First-principles data

A Ga atom (bonded to 5 O; 3.26 Å from the defect) at an O vacancy (charge +2; the missing O was bonded to 3 In and 1 Ga; nearest metals Ga at 2.1 Å, In at 2.3 Å, In at 2.6 Å, In at 2.6 Å and Ga at 3.3 Å) in low-density a-InGaZnO4 (ρ = 5.53 g/cm³) was studied in r2SCAN (remark: such values missed their lab check; a learned potential made the glass; includes a lasting rearrangement of the glass; the sign means little, as η is near 1), where its nuclear quadrupole coupling constant C_Q of ⁷¹Ga equals 11.0 MHz and its asymmetry η_Q of the quadrupole coupling tensor equals 0.91.